Simulation summary

r2SCAN+rVV10 run on α-cristobalite SiO2(101) with 4.9 single silanols per nm², band of the antisymmetric W-F stretch of F bonded to W (mixed with the motion of the slab's own bonds; the higher in wavenumber of 2 such; 2 modes per cell) at the reacting site after the step O-SiMe3* + WF6 → O-WF5* + SiMe3F (earlier: SiMe3(NMe2) binds at O-H and loses NMe2 as HNMe2), 1.6 nm² cell (remark: not checked against measurements; the product may have lower forms; less sure, as it couples to atoms that were held) finished: infrared intensity (per cell, field normal to the surface) = 17 km/mol
r2SCAN on HSE06 geometries run on α-Al2O3, O-site F complexed with O-site F, charge -1, spin 1/2, about C1 symmetry, nucleus: F with 3 Al at 1.83 to 2.11 Å and 1 F at 2.06 Å, part of the defect, 3.01 Å from the atom with the most spin (remark: this charge is never the stable one; in a test radical the isotropic part was over 25% off the all-electron value) finished: isotropic ¹⁹F hyperfine coupling a = -1.49 MHz, axial ¹⁹F hyperfine coupling b (A∥ = a + 2b) = 0.92 MHz
GGA-PBEsol run on hydroxylated monoclinic HfO2(-111) with terminal and bridging OH densities of 2.3 and 2.3 nm⁻² respectively, band of the bend of OH bonded to two Hf (the lower in wavenumber of 2 such; one mode per cell) at the reacting site after the step O-H* + ZrCl4 → O-ZrCl3* + HCl, 1.3 nm² cell (remark: such values missed their lab check in r2SCAN+rVV10; the product may have lower forms) finished: harmonic wavenumber = 1028 cm-1
r2SCAN+rVV10 run on short-circuited TiN(111)/Al0.67Sc0.33N(0001)/TiN(111) capacitor with a wurtzite film and Ti-terminated electrodes, 8 cation planes thick, ordered alloy with zigzag chains of the rarer cation, rock-salt TiN strained to fit the film, single domain, with Y in place of all the outermost cations at its top interface, polarized toward the top interface, at the interface that the polarization points toward (remark: not checked against measurements; the electrode is strained by up to 5.6%; an interface reacted) finished: distance from the film's outermost cations to the electrode's first plane = 2.87 Å, buckling of the electrode's first plane = 0.19 Å, Bader charge of the nearer half of the electrode = 5.83 e/nm², mean Bader charge of the film's outermost N = -1.83 e, greatest height of the film's N beyond its outermost cations = 1.53 Å
ωB97X-D3(BJ) run on transition state for the gas-phase protolysis reaction WO2(CH3O)Cl + CH3OH → WO2(CH3O)2 + HCl, singlet path finished: W-Cl distance (breaking bond) = 2.84 Å, W-Cl Mayer bond order (breaking bond) = 0.32, H-O distance (breaking bond) = 1.30 Å, H-O Mayer bond order (breaking bond) = 0.30, W-O distance (forming bond) = 1.99 Å, W-O Mayer bond order (forming bond) = 0.73
PBE0-D3(BJ)//ωB97X-D3(BJ) run on reactant complex of the gas-phase abstraction Rh(MeCp)(chd) + F → Rh(cyclo[C(CH2)CHCHCHCH])(chd) + HF, doublet; chd: 1,3-cyclohexadiene (remark: not checked against measurements) finished: enthalpy at 298 K relative to the separated reactants = -194.8 kJ/mol
harmonic transition-state theory on r2SCAN+rVV10//rev-vdW-DF2 run on scission of surface-bound Hf(NH3)I3 into surface-bound HfI3 and NH3 on the Hf/N termination of HfN(100) (remark: the same calculation in rev-vdW-DF2 missed its lab check on barriers) finished: log10 of the forward rate constant in s⁻¹ (200 °C) = 7.1, log10 of the forward rate constant in s⁻¹ (300 °C) = 8.1, log10 of the forward rate constant in s⁻¹ (400 °C) = 8.8
harmonic transition-state theory on optB88-vdW//rev-vdW-DF2 run on reaction TiBr4* → TiBr3* + Br* on Al-terminated γ-TiAl(110) precovered with 8.8 H per nm², 1.37 nm² cell (remark: the same calculation in rev-vdW-DF2 missed its lab check on clean surfaces' barriers; may be too fast, as any rise to the separated fragments isn't counted) finished: log10 of the forward rate constant in s⁻¹ (200 °C) = 9.5, log10 of the forward rate constant in s⁻¹ (300 °C) = 10.1, log10 of the forward rate constant in s⁻¹ (400 °C) = 10.5, log10 of the reaction probability per collision from the gas (300 °C, if the layer doesn't block it) = 0.0
ωB97M-V/SMD//B3LYP-D4 with 12 explicit outer waters run on monocation [VO(C3H3O4)(C3H4O4)(OH)]⁺ in water solution, octahedral, singlet, ligand bound by 4 carboxyl O, protonated at carboxyl O ×3; ligand, in any protonation state: malonate (remark: a species often fell apart among outer waters) finished: total intrinsic atomic orbital charge on the outer waters = 0.54 e
r²SCAN run on Mo in Im-3m, no. 229, substitutional Cd dopant finished: Bader charge of Cd = -0.25 e, magnetic moment of Cd = 0 μB, relaxation volume = 2.9 Å³, shortest Cd-Mo distance = 2.80 Å
r2SCAN+rVV10 run on one Zr atom on free-standing monolayer 1T-HfS2 with one S vacancy in the upper face (remark: not checked against measurements; may not be converged; from below, a trap on the path costs more to leave) finished: barrier to pass through the sheet from where it lands (from above) = 2.48 eV, barrier to pass through the sheet from where it lands (from below) = 2.84 eV
RPBE on rescaled rev-vdW-DF2 geometries run on O absorbed interstitially beneath the Si-terminated (10-11) surface of hexagonal MoSi2, the most weakly bound atom of an adsorbed layer of 5.6 O atoms/nm² (4 per cell), with the others left on the surface, most stable site up to 2.15 Å deep (remark: the same calculation in rev-vdW-DF2 missed its lab check on pure metals) finished: energy relative to O on the surface = 2.15 eV
HSE06 ΔSCF on r2SCAN+rVV10 geometries run on fluorinated w-ZnO(10-10), 11.9 F nm⁻², W atom (in F6W; bonded to 6 F, and to O of the surface) of reacted WF6 (split into F5W (on O and Zn) and F (on Zn)), coverage 0.75 per nm² (remark: not checked against measurements; the surface is metastable, as it has a lower form; other products may be lower; less sure, as electrons probably drifted into a level that the hole pulls down; less sure for a transition metal in a compound) finished: core-level W 4f7/2 binding-energy shift (relative to W bonded to 6 F in gaseous WF6) = -1.85 eV
RPBE//r2SCAN+rVV10 run on LaF3 (0001) surface, ligand transfer F* + AlCl(CH3)2 → Cl* + AlF(CH3)2, which hands Cl to a top La atom (originally bonded to 9 F; already with 2 Cl in place of as many F), 1.33 nm² cell (remark: not checked against measurements) finished: energy of the most strongly bound state found (relative to the separated reactants) = -1.01 eV, reaction energy (from the most strongly bound state found to the separated products) = 0.91 eV
r2SCAN with HSE06 band edges + a polaron self-interaction correction run on MgSe8Zn7 in F-43m, no. 216, Mg-site Bi, an ordered alloy finished: zero phonon line (hole capture at charge 0) = 2.07 eV, relaxation energy (hole capture at charge 0) = 0.61 eV, mean phonon energy (hole capture at charge 0) = 14 meV, lower bound on the Huang Rhys factor (hole capture at charge 0) = 43.0, classical barrier to nonradiative capture (hole capture at charge 0) = 0.87 eV, emission width at 300 K (hole capture at charge 0) = 0.42 eV
RPBE//rev-vdW-DF2 run on HCOOH* + F* → HCOO* + HF* on Ru(0001) (11.8 F/nm² precoverage), 1.02 nm² cell (remark: only an estimate, as no saddle converged) finished: activation barrier from the separately adsorbed reactants = 1.41 eV
r2SCAN ΔSCF on HSE06 geometries run on GaN(0001) with an overlayer of Al2SiO5, N atom (bonded to 1 Si at 1.79 Å and 3 Ga at 1.98 to 2.03 Å; bonded to the added Si; 1.5 Å into the GaN from the interface at the Ga face (0001) of GaN) at a Ga dangling bond (backed by three N) with Si in place of the Ga (charge +1; spin moment 1 μB; 1.0 Å into the GaN from the interface at the Ga face (0001) of GaN) in a stack (remark: atoms' shifts narrowly missed their lab check; one small model of the interface; the mean of any spin-split line) finished: core-level N 1s binding-energy shift (relative to the mean line inside the GaN without the defect) = 1.12 eV
G0W0@ωB97X-D3(BJ)//ωB97X-D3(BJ) run on gaseous GeMe3(acac), name: (acetylacetonato)trimethylgermane finished: binding energy of occupied level 1 (counted from the highest, with levels of like energy grouped) = 8.7 eV, binding energy of occupied level 2 (counted from the highest, with levels of like energy grouped) = 9.3 eV, binding energy of occupied level 3 (counted from the highest, with levels of like energy grouped) = 10.1 eV, binding energy of occupied level 4 (counted from the highest, with levels of like energy grouped) = 10.7 eV, binding energy of occupied level 5 (counted from the highest, with levels of like energy grouped) = 11.3 eV, binding energy of occupied level 6 (counted from the highest, with levels of like energy grouped) = 12.3 eV
HSE06 run on a Ga vacancy near the interface of pseudomorphic Al0.5Ga0.5N on GaN(0001), 6.2 Å into the GaN from interface 1, the Ga face, (0001), of GaN against Al0.5Ga0.5N, at a site bonded to 4 N, Fermi level at the VBM of GaN, against α-Ga (remark: one site in one model; a hybrid's energy for a metal is a doubtful reference; not checked against measurements) finished: formation energy (charge 0) = 7.85 eV, formation energy (charge -1) = 9.24 eV, formation energy (charge -2) = 11.06 eV, formation energy (charge -3) = 13.29 eV
HSE06 on r2SCAN geometries run on amorphous Ga-Zn mixed oxide with a molar Ga-to-Zn ratio of 1:5, Zn atom (bonded to 5 O; 3.96 Å from the defect) at interstitial H (charge -1; as H on metal; nearest metals Zn at 1.7 Å, Zn at 2.0 Å, Zn at 2.4 Å, Zn at 2.5 Å and Zn at 2.9 Å) (remark: such values missed their lab check; a learned potential made the glass; usually not the lowest form at this charge) finished: quadrupole coupling C_Q of ⁶⁷Zn = -11.7 MHz
r2SCAN on HSE06 geometries run on MgO in Fm-3m, F on O's site next to Sc on Mg's site, charge 0, spin 1, about Cs symmetry, nucleus: Sc with 5 O at 2.19 to 2.26 Å and 1 F at 2.34 Å, part of the defect and with the most spin (remark: the ground state is unsure) finished: net spin on the atom (in its Voronoi cell) = 0.945 electrons
rev-vdW-DF2 with HSE06 band edges run on tetragonal PbTiO3 in P4mm, Au on Pb's site, with the pure elements as reservoirs (remark: not checked against measurements) finished: formation energy with Fermi level in mid gap = 3.68 eV, most stable charge with Fermi level in mid gap = -1 e
PBEsol on r2SCAN+rVV10 geometries run on FE Hf0.5Zr0.5O2(111) (Pca2_1) between (111)-oriented rhodium plates with no voltage across them, 6 cation planes thick, ordered alloy, fcc Rh strained to fit the film, abrupt single-domain model, polarization counted from cubic fluorite, with 1/2 O added for each outermost cation at its top interface, polarized toward the top interface (remark: not checked against measurements) finished: shift of the top interface's electron barrier from the stoichiometric interface's = 0.60 eV
HSE06 on r2SCAN geometries run on amorphous In-Ga mixed oxide with a molar In-to-Ga ratio of 1:2, O atom (bonded to 1 In and 2 Ga; 3.03 Å from the defect) at an O vacancy (charge +2; the missing O was bonded to 3 Ga; nearest metals Ga at 2.1 Å, Ga at 2.4 Å, Ga at 2.5 Å, In at 3.2 Å and Ga at 3.3 Å) (remark: such values missed their lab check; a learned potential made the glass) finished: quadrupole coupling C_Q of ¹⁷O = 5.77 MHz
HISS run on O-site Cl dopant in amorphous InGaZnO (In/Ga/Zn = 1/1/2), at an O site originally bonded to Zn at 1.97 Å, In at 2.12 Å, In at 2.17 Å, In at 2.30 Å (remark: a learned potential made the glass; not checked against measurements; one site in one model; includes a lasting rearrangement of the glass) finished: Fermi level, counted upwards from the conduction band minimum, at which the ion takes two electrons and parts into a neutral O vacancy and a distant ion (charge +1) = -0.06 eV
PBEsol ΔSCF on r2SCAN+rVV10 geometries run on clean TiN(100) slab, surface Ti atom (bonded to 5 N, and to O of the adsorbate; level with the adsorbate-free surface's top heavy atom) beside intact adsorbed WOCl4, coverage 0.86 per nm² (remark: its lab check passed, but had no case like this) finished: core-level Ti 2p3/2 binding-energy shift (relative to the substrate's own line) = 0.22 eV
HSE06 on r2SCAN geometries run on amorphous InGaZnO4, In atom (bonded to 6 O; 3.78 Å from the defect) at an O vacancy holding one H (charge -1; as H on metal; the missing O was bonded to 2 Ga and 1 Zn; nearest metals Ga at 1.5 Å, Ga at 1.5 Å, Zn at 2.0 Å, Zn at 3.8 Å and In at 3.8 Å) (remark: such values missed their lab check, which had only other elements; a learned potential made the glass; metals trap two of the electrons, and in HSE06 such forms are almost never as stable as charge +1; the sign means little, as η is near 1) finished: quadrupole coupling C_Q of ¹¹⁵In = -244 MHz
r2SCAN+rVV10//rev-vdW-DF2 run on SiF4 adsorbed on Si-terminated TaSi2(10-12) precovered with 3.9 Cl per nm², 1.53 nm² cell (remark: the same calculation in rev-vdW-DF2 missed its lab check on clean surfaces) finished: adsorption energy (negative if bound) = -0.32 eV, change in adsorption energy from the clean surface (positive if weaker) = -0.05 eV
r²SCAN run on Ta-doped Σ3 (112)[1-10] symmetric tilt grain boundary of fcc Rh, substituting for Rh, 2.83 solute atoms per nm² (remark: the solute's site lies off the boundary plane) finished: shortest Ta-Rh distance = 2.66 Å, Bader charge of the Ta solute = 1.63 e, expansion normal to the boundary, relative to the clean one = 0.05 Å
LC-ωPBE-D3(BJ)/SMD//B3LYP-D4 run on Ge-H bond cleavage of cluster GeH2(GeH3)-H (Ge model) by H2O(aq) helped by H3PO4, 3 further explicit waters, etchant at 1 mol/L, direct path with no adduct (remark: this method missed its lab check; ωB97M-V's barriers for Ge and SiGe are far above those from measured etch rates) finished: Gibbs energy barrier at 25 °C (largest rise from the reactants or any minimum reached first) = 155.0 kJ/mol, log10 of the Eyring rate per bond in s⁻¹ (25 °C, 1 mol/L of etchant) = -14.4
ωB97M-V/C-PCM//B3LYP-D4 run on aqueous cleavage of the Si-Si bond of SiF3-SiH2PH2 (a cluster model of phosphorus-doped silicon) by HF, 3 further explicit waters, etchant at 1 mol/L, associative path (remark: this method missed its lab check) finished: Gibbs energy of the reactant complex relative to the separated reactants (25 °C) = 33.6 kJ/mol, Gibbs energy of the first transition state relative to the separated reactants (Si-F forms, Si-O forms and H transfer, 25 °C) = 59.0 kJ/mol, Gibbs energy of the intermediate relative to the separated reactants (adduct, 25 °C) = 50.5 kJ/mol, Gibbs energy of the second transition state relative to the separated reactants (Si-Si breaks and H transfer, 25 °C) = 124.9 kJ/mol, Gibbs energy of the product complex relative to the separated reactants (25 °C) = -88.5 kJ/mol
HSE06 run on Si replacing Hf near the interface of an amorphous HfO2 layer on amorphous InGaZn4O7, 2.5 Å into the amorphous HfO2 from interface 1, at a site bonded to 7 O (remark: one site in one model) finished: net spin moment (charge state +2) = 0.00 μB, length of the Si atom's shortest bond, to O (charge state +2) = 1.613 Å, intrinsic atomic orbital (IAO) charge of the Si atom (charge state +2) = 1.69 e